Within r2SCAN meta-GGA, trigonal BaSrSeSO₈ (No. 156) (remark: doubtful: the cell and its end members may not have kept one structure) is found to have a formation energy referenced to the P3̄m1 phases of BaSrS₂O₈ and BaSrSe₂O₈ of 5.133 meV atom⁻¹.